With r2SCAN+rVV10, we obtain for a two-dimensional structure of monoclinic As₂O₃ (C2, no. 5) (3 layers) an E_vac − E_CBM of 2.15 eV. With DFT-HSE06, we obtain for the (11-20) surface of Pb3Sn2Se2Te3 (R3m) (4.4 Å film) a calculated lowest direct bandgap of 1.734 eV. Calculations on the tetragonal HfTaNb(100) surface (I4mm, no. 107) (5.0 Å film) with HISS yield a workfunction of 3.48 eV. Calculations on the tetragonal NbPd(110) surface (P4/mmm, no. 123) (7.9 Å film) with DFT-PBEsol yield a workfunction of 4.34 eV. With DFT-r2SCAN, we obtain for the (101) surface of NbW5Mo4 (P4/mmm) (12.4 Å film) a mean nearest-neighbour (NN) spacing of 2.652 Å, a height difference between the highest and lowest nuclei in the film of 11.41 Å and a closest atom–atom distance of 2.540 Å. Calculations on Bi substituting for Sn in BeSnPAs (I212121) (1 in 10) with WC (remark: doubtful: the moment doesn't fit the electron count, so bands are partly filled on this k-mesh) yield a calculated maximum gap around the Fermi energy of 0.304 eV and a calculated HOMO-LUMO gap of 0.000 eV. With mTASK, we obtain for trigonal Hf₄SSe₅Te₂ (P3m1, no. 156) a density of states within about 0.4 eV of the Fermi energy of 0.094 states/eV per atom. Calculations on cubic Ta₂VFe (Fm3̄m, no. 225) with DFT-PBEsol yield a compression modulus of 230 GPa. Calculations on a (100)-oriented film of Ni₂InSn₂ (about 9 Å thick ({100} on the underlying tetragonal axes), with Sb for the outermost Sn) with DFT-r2SCAN yield a workfunction of 4.44 eV. With DFT-HSE06, we obtain for monoclinic In₃GaS₄Te₂ (Cm, no. 8) a density of states within about 0.4 eV of the Fermi energy of 0.025 states/eV per atom. Calculations on the orthorhombic Ag₂SnSe₃(010) surface (Imm2, no. 44) (6.3 Å film) with DFT-HSE06 yield a valence band maximum below the vacuum level of 5.68 eV. Calculations on a V_In (q = 0) center (site 1 of 4) in monoclinic In₄Ga₃P₇ (Cm, no. 8) (42-atom cell, from the pure elements) with PET-OMat-S (machine-learned potential) yield a defect formation energy of 3.60 eV. With DFT-r2SCAN, we obtain for rhombohedral PdPt₃Se₈ (R3̄, no. 148) a vL (polycrystal) of 4.043 km s⁻¹, a transverse sound velocity vt of the polycrystalline aggregate of 1.790 km s⁻¹ and a Debye temperature from elastic constants of 222.4 K. Calculations on tetragonal CoPtNi₃Al₃ (P4mm, no. 99) with BEEF-vdW yield a density of states within about 0.2 eV of the Fermi energy of 0.568 states/eV per atom. With MS0, we obtain for trigonal IrGe₄ (P3₁21, no. 152) a density of states within about 0.4 eV of the Fermi energy of 0.229 states/eV per atom. Calculations on triclinic Sc₅Fe (P1̄, no. 2) with HISS yield a density of states within about 0.4 eV of the Fermi energy of 0.671 states/eV per atom. Calculations on MgPb2HgSe4 (I-42m) with DFT (LDA) yield a me* of 0.32 m₀. Calculations on a Sn_Ag center in orthorhombic AgCNS (Pnnm, no. 58) (1 in 8) with AM05 (remark: doubtful: it includes the strain energy of another functional's geometry) yield a substitution energy E_sub of 1.03 eV. Calculations on the monoclinic SrCuBiSe₃(010) surface (P2₁/m, no. 11) (6.1 Å film) with HISS+SOC yield a calculated band gap Eg of 1.06 eV. With MACE-MPA-0 (machine-learned potential), we obtain for hexagonal CaMg₆Y₂ (P6/mmm, no. 191) a ΔHf of -0.07 eV per atom. Calculations on the (0001) surface of Pt4B (R-3m) (10.5 Å film) with DFT-r2SCAN yield a workfunction of 5.46 eV. With DFT-PBEsol, we obtain for NiWO4 (P21/c) a total magnetic moment per atom of 0.33 Bohr magnetons per atom. With HSE12s, we obtain for trigonal Y₃PtIn₅ (P31m, no. 157) a density of states within about 0.4 eV of the Fermi energy of 0.245 states/eV per atom. Calculations on a V_Pt (q = 0) center (site 2 of 2) in tetragonal Ti₂MnPt₂CuAl₂ (P4̄m2, no. 115) (32-atom cell) with DFT-HSE06 yield a density of states within about 0.4 eV of the Fermi energy of 0.278 states/eV per atom. With BEEF-vdW, we obtain for a neutral Nb vacancy (site 1 of 2) in TaNb4C5 (R-3m) (40-atom cell) a density of states within about 0.4 eV of the Fermi energy of 0.326 states/eV per atom. With DFT-HSE06, we obtain for TiTaW2 (F-43m) a density of states within about 0.2 eV of the Fermi energy of 0.930 states/eV per atom and a ⟨vF⟩ of 6.072 10⁵ m/s. With TASK, we obtain for trigonal NiSiP₂ (P3m1, no. 156) a density of states within about 0.2 eV of the Fermi energy of 0.345 states/eV per atom and a ⟨vF⟩ of 5.897 10⁵ m/s. Calculations on monoclinic Ru₃PtZn (C2/c, no. 15) with PET-OMAD-S (machine-learned potential) yield a Debye temperature from elastic constants of 427.5 K. Calculations on an I_S center (site 2 of 6) in trigonal NbW₃S₆Te₂ (P3m1, no. 156) (1 in 18) with rVV10 yield a density of states within about 0.4 eV of the Fermi energy of 0.245 states/eV per atom. Calculations on Mg substituting for Hf in HfSe3 (P21/m) (1 in 8) with rVV10 yield a cell parameter a of 5.454 Å, a lattice constant b of 3.773 Å, a c-axis lattice parameter of 9.634 Å, a mean dopant-site bond length (CN = 8) of 2.918 Å and an atomic volume change ΔΩ/Ω0 of 0.761 %. With DFT-HSE06, we obtain for a neutral Si vacancy in BaAlSiF (P4/nmm) (32-atom cell) a calculated HOMO-LUMO gap of 0.000 eV. Calculations on Ag substituting for Bi in rhombohedral Bi (R-3m) (1 in 32) with DFT-PBEsol yield a density of states within about 0.4 eV of the Fermi energy of 0.366 states/eV per atom.